Simulation summary

When the reaction Ir(MeCp)(cod)* → Ir(cyclo[C(CH2)CHCHCHCH])(cod)* + H* on Ir(211) precovered with 1.1 (MeCp) per nm² (1.82 nm² cell, cod: 1,5-cyclooctadiene) is calculated with harmonic transition-state theory on r²SCAN+rVV10//rev-vdW-DF2 (remark: the same calculation in rev-vdW-DF2 missed its lab check on clean surfaces' barriers; an adsorbate's ring lies on the surface, and has nearly left its metal; may be too fast, as any rise to the separated fragments isn't counted), the log10 of the forward rate constant in s⁻¹ (200 °C) is 11.5, the log10 of the forward rate constant in s⁻¹ (300 °C) is 11.7 and the log10 of the forward rate constant in s⁻¹ (400 °C) is 11.8. When the reaction Ni(dmap)2* → Ni(dmap)* + dmap* on Ni/Si-terminated NiSi(111) (dmap: 1-dimethylamino-2-propoxide) is calculated with harmonic transition-state theory on r²SCAN+rVV10//rev-vdW-DF2 (remark: the same calculation in rev-vdW-DF2 missed its lab check on barriers), the log10 of the forward rate constant in s⁻¹ (200 °C) is 8.4, the log10 of the forward rate constant in s⁻¹ (300 °C) is 9.1 and the log10 of the backward rate constant in s⁻¹ (300 °C, per site at unit coverages) is -0.1. We ran harmonic transition-state theory on rev-vdW-DF2 on the dissociation of Ta(CH3O)4(NH3)* into Ta(CH3O)4(NH2)* and H* on N-terminated ε-TaN(10-11) (remark: this method missed its lab check on barriers) and found that its log10 of the forward rate constant in s⁻¹ (200 °C) is 4.2, its log10 of the forward rate constant in s⁻¹ (300 °C) is 5.8 and its log10 of the forward rate constant in s⁻¹ (400 °C) is 6.9. When the step (CH3)3CNH2* → CH3C(CH2)(CH3)NH2* + H* on DMBD-precovered Ru(0001) (1.3 DMBD/nm²) (1.59 nm² cell, dmbd: 2,3-dimethylbutadiene) is calculated with harmonic transition-state theory on r²SCAN+rVV10//rev-vdW-DF2 (remark: the same calculation in rev-vdW-DF2 missed its lab check on clean surfaces' barriers; may be too fast, as any rise to the separated fragments isn't counted), the log10 of the forward rate constant in s⁻¹ (200 °C) is 7.5, the log10 of the forward rate constant in s⁻¹ (300 °C) is 8.3 and the log10 of the forward rate constant in s⁻¹ (400 °C) is 8.9. When the reaction Al(EtCp)(CH3)* → Al(CH3)* + (EtCp)* on Al/Ir-terminated IrAl(110) is calculated with harmonic transition-state theory on r²SCAN+rVV10//rev-vdW-DF2 (remark: the same calculation in rev-vdW-DF2 missed its lab check on barriers; an adsorbate's ring lies on the surface, and has nearly left its metal), the log10 of the forward rate constant in s⁻¹ (200 °C) is 8.8, the log10 of the forward rate constant in s⁻¹ (300 °C) is 9.6 and the log10 of the forward rate constant in s⁻¹ (400 °C) is 10.1. When the decomposition of chemisorbed or physisorbed HfH(NH2)Cl to surface-bound Hf(NH2)Cl and H on Hf/N-terminated HfN(100) is calculated with harmonic transition-state theory on rev-vdW-DF2 (remark: this method missed its lab check on barriers), the log10 of the forward rate constant in s⁻¹ (200 °C) is 5.9, the log10 of the forward rate constant in s⁻¹ (300 °C) is 7.2, the log10 of the forward rate constant in s⁻¹ (400 °C) is 8.1 and the log10 of the backward rate constant in s⁻¹ (300 °C, per site at unit coverages) is 9.8. When the reaction Rh(CH2CHCHCH2)(Cp)* → Rh(Cp)* + CH2CHCHCH2* on Rh(111) is calculated with harmonic transition-state theory on RPBE//rev-vdW-DF2 (remark: an adsorbate's ring lies on the surface, and has nearly left its metal; DFT didn't follow the whole path), the log10 of the forward rate constant in s⁻¹ (200 °C) is 6.8, the log10 of the forward rate constant in s⁻¹ (300 °C) is 7.9 and the log10 of the forward rate constant in s⁻¹ (400 °C) is 8.6. When *CH2N → *HCN + *H on Ni2Al3(10-11) (Al-terminated) is calculated with harmonic transition-state theory on optB88-vdW//rev-vdW-DF2 (remark: the same calculation in rev-vdW-DF2 missed its lab check on barriers), the log10 of the forward rate constant in s⁻¹ (200 °C) is 1.6, the log10 of the forward rate constant in s⁻¹ (300 °C) is 3.6, the log10 of the forward rate constant in s⁻¹ (400 °C) is 5.1 and the log10 of the backward rate constant in s⁻¹ (300 °C, per site at unit coverages) is 3.1.